Simulation summary

Task: estimate the r2SCAN+U+rVV10 result for NiPd2I6 in C2/m.
Answer: electric field gradient (EFG) Vzz at nickel nuclei 10.1 ×10²¹ V/m², quadrupole asymmetry parameter for nickel 0.07, absolute value of eQV_zz/h at the nickel nucleus 39.7 MHz and highest ν_NQR(Ni) 19.9 MHz

Task: estimate the r²SCAN result for MgAg3Al3 in R-3, rhombohedral.
Answer: electric field gradient (EFG) Vzz at aluminum nuclei -2.64 ×10²¹ V/m², quadrupole asymmetry parameter for aluminum 0.43, absolute value of eQV_zz/h at the aluminum nucleus 9.34 MHz and highest ν_NQR(Al) 2.71 MHz